Computed values

Crystal; Space group; System; Functional; Remark; Defect formation enthalpy ΔH_f [eV]
tetragonal KZn4As3 (potassium zinc arsenide); P4/mmm; neutral potassium vacancy, 32-atom cell, chemical potentials of the pure elements; DFT (PBEsol); -; 1.90
trigonal Ga2NP; P3m1; neutral gallium vacancy (next to 1 N), 36-atom cell, chemical potentials of the pure elements; DFT (PBE); -; 2.18
monoclinic ordered Sn0.5GeSi1.5N4; Pm; neutral native tin interstitial, 42-atom cell, chemical potentials of the pure elements; DFT (PBE); -; 3.81
monoclinic ordered Si0.5Ge0.375Sn0.125; Pm; neutral native silicon interstitial, +0.75% biaxial strain in the (100) plane of the ordered structure, 32-atom supercell, referenced to the pure elements; PET-OMat-S (machine-learned potential); -; 2.60
rhombohedral ordered Hf0.6Zr0.4N; R-3m; neutral zirconium vacancy, 30-atom cell, chemical potentials of the pure elements; r²SCAN+SOC; doubtful: it includes the strain energy of another functional's geometry; 2.22
orthorhombic NiCo3Si8 (nickel cobalt silicide); Cmmm; neutral silicon vacancy (next to 4 Co), 24-atom cell, chemical potentials of the pure elements; MACE-MPA-0 (machine-learned potential); -; 1.95
tetragonal MgCr2O4 (magnesium chromium oxide); I41/amd; neutral oxygen vacancy, 28-atom cell, chemical potentials of the pure elements; DFT (PBEsol); -; 5.14
KO4I; I41/a; neutral Cu interstitial, 24-atom cell, from the pure elements; revPBE+D3(BJ); doubtful: it includes the strain energy of another functional's geometry; -0.57
orthorhombic ordered Si0.5Ge0.5; Iba2; neutral native germanium interstitial, in the silicon-rich limit, using a cell of 32 atoms; LAK; doubtful: it includes the strain energy of another functional's geometry; 3.75
SbSI; Pnma; neutral Sb vacancy, 24-atom cell, from the pure elements; SevenNet-0+D3(BJ) (machine-learned potential); -; 2.26
trigonal GaAl2As3 (gallium aluminum arsenide); P3m1; neutral arsenic vacancy (next to 4 Al), 24-atom cell, chemical potentials of the pure elements; PET-OMat-S (machine-learned potential); -; 3.66
B2 AuMg; Pm-3m; neutral magnesium vacancy, in the gold-rich limit, using a cell of 32 atoms; PET-OMAD-S (machine-learned potential); -; 0.80
orthorhombic ordered W0.5Mo0.5C; Pmm2; neutral tungsten vacancy, 32-atom cell, chemical potentials of the pure elements; PET-MAD-S 1.6 (machine-learned potential); -; 5.08
monoclinic ordered In0.5Al0.5P0.5As0.5; Cc; neutral antisite arsenic on the phosphorus sublattice, 32-atom cell, chemical potentials of the pure elements; AM05; doubtful: it includes the strain energy of another functional's geometry; 0.17
chalcopyrite AgGaS2; -; neutral silver vacancy, 32-atom cell, chemical potentials of the pure elements; SCAN; doubtful: it includes the strain energy of another functional's geometry; 1.17
hexagonal TaW2N3 (tantalum tungsten nitride); P-6m2; neutral native nitrogen interstitial, 24-atom cell, chemical potentials of the pure elements; DFT-LDA; doubtful: it includes the strain energy of another functional's geometry; 1.68
wurtzite GaN; P63mc; neutral Ga vacancy, 36-atom cell, Ga-rich; DFT (PBE); doubtful; 6.96
orthorhombic Zr4Al3 intermetallic; Cmmm; neutral zirconium vacancy (8-fold site), in the aluminum-rich limit, using a cell of 28 atoms; rSCAN; doubtful: it includes the strain energy of another functional's geometry; 1.67
orthorhombic NbPS; Immm; neutral phosphorus vacancy, 30-atom cell, chemical potentials of the pure elements; r2SCAN meta-GGA; doubtful: it includes the strain energy of another functional's geometry; 1.47
Sc4InN5; R-3m; neutral N vacancy (site 1 of 3), 30-atom cell, from the pure elements; DFT (PBE); -; 3.39
orthorhombic TiW2 intermetallic; Cmmm; neutral tungsten vacancy (site 3 of 3), in the tungsten-rich limit, using a cell of 36 atoms; r2SCAN meta-GGA; doubtful: it includes the strain energy of another functional's geometry; 3.50
monoclinic TiNbAl6 intermetallic; C2/m; neutral interstitial hydrogen, 24-atom cell, chemical potentials of the pure elements; r2SCAN meta-GGA; -; 0.21
K4PtGeF12; P-3m1; neutral F interstitial, 36-atom cell, from the pure elements; DFT (PBEsol); -; 0.92
WMoS3Se; P3m1; neutral Mo vacancy, 24-atom cell, from the pure elements; PET-OMat-S+D3(BJ) (machine-learned potential); -; 5.53
trigonal HfTi2Si3C6; P31m; neutral silicon vacancy, 36-atom cell, chemical potentials of the pure elements; r²SCAN+rVV10; doubtful: it includes the strain energy of another functional's geometry; 7.39
trigonal ordered Ge0.625Si0.375; P3m1; neutral antisite germanium on the silicon sublattice (site 2 of 3), in the germanium-rich limit, using a cell of 32 atoms; RPBE; doubtful: it includes the strain energy of another functional's geometry; 0.20
In2NAs; R3m; neutral As interstitial, 28-atom cell, from the pure elements; DFT (PBE); -; 1.16
tetragonal InAl2P3 (indium aluminum phosphide); I-4m2; neutral native indium interstitial, 30-atom cell, chemical potentials of the pure elements; DFT (PBEsol); doubtful: it includes the strain energy of another functional's geometry; 4.27
orthorhombic Ga2AlAsSb2; Imm2; neutral antisite arsenic on the antimony sublattice (next to 4 Ga), 30-atom cell, chemical potentials of the pure elements; PET-OMAD-S (machine-learned potential); -; -0.34
trigonal Al3As2Sb; P3m1; neutral aluminum vacancy (next to 4 As), 24-atom cell, chemical potentials of the pure elements; r2SCAN meta-GGA; doubtful: it includes the strain energy of another functional's geometry; 3.96
orthorhombic HfSnO4 (hafnium tin oxide); Cmmm; neutral antisite tin on the hafnium sublattice, 24-atom cell, chemical potentials of the pure elements; DFT (PBE); doubtful; 5.60
β-MgCl2; -; neutral magnesium vacancy, Mg-rich chemical potentials, 27 atoms per supercell, biaxial ε_∥ = +1% in (0001); rVV10; -; 7.81